Compound & System & Theory & Remark & Adsorption energy (negative if bound) [eV] \\
\hline
MeNH2 adsorbed on Si(100)-(2×1), with one H on each dimer atom & undissociated, 0.85 molecules/nm² & ωB97M-V//r2SCAN+rVV10 & not checked against measurements & -0.34 \\
SiH₄ on partially silylated alpha-cristobalite SiO₂(101) with 2.4 OSiMe3 and 2.4 OH per nm² & undissociated, 0.61 molecules/nm² & HSE06-D3//r2SCAN+rVV10 & not checked against measurements; one of several forms of this termination & -0.35 \\
Hf(NMe2)4 adsorbed on aminated monoclinic HfO2(001), with 3.8 bridging NH2 and 3.8 bridging OH per nm² & undissociated, 0.95 molecules/nm² & ωB97M-V//r2SCAN+rVV10 & not checked against measurements; the surface is metastable, as it has a lower form; at best metastable, as a reacted form is lower in r2SCAN+rVV10 & -1.86 \\
SiMe2(NMe2)2 adsorbed on fluorinated α-Al2O3(0001), with 15.3 bridging F per nm² & undissociated, 0.73 molecules/nm² & rev-vdW-DF2//r2SCAN+rVV10 & not checked against measurements & -0.39 \\